Calculated properties

formula, symmetry, functional, remark, mixing energy relative to CaO and SrO in the F-43m structure [meV/atom]
SrCaO2, P-4m2, WC, doubtful: it includes the strain energy of another functional's geometry, 12.73